1. the gas-phase dissociative electron attachment e⁻ + IrCp(thf) → IrCp⁻ + THF, thf: tetrahydrofuran: r2SCAN-D4//ωB97X-D3(BJ) (remark: not checked against measurements; a ground state's spin is unsure) thermochemical threshold energy at 0 K 0.03 eV